RPBE gives YNbCo [P4/nmm] (compare: mixture) a RPBE band gap of 0.00 eV.
RPBE predicts that MnHfB₄ [Pbam] (compare: mixture) has a RPBE band gap of 0.00 eV.